DFT results

HfTaSe$_2$Te$_2$, 2D sheet
functional: DFT (r2SCAN)
remark: doubtful
work function Φ: 4.4 eV

GeBiGaTe$_4$, 2D sheet
functional: DFT (PBE)
remark: doubtful
work function Φ: 4.9 eV

MoReSe$_4$, 2D sheet
functional: DFT (PBEsol)
work function Φ: 4.3 eV

niobium diselenide, 2D sheet
functional: DFT (r2SCAN)
work function Φ: 5.7 eV